Within PET-OMat-S (machine-learned potential), Fe<sub>13</sub>Sn<sub>2</sub>Ge [P4/mmm] is found to have a cell volume per atom of 13 Å3/atom.